We ran PET-MAD-S 1.6 (machine-learned potential) on the ScZrZn<sub>2</sub> (110) surface [Fm-3m] (t<sub>film</sub> = 7.0 Å) and found that its surface energy γ is 1.61 J m⁻².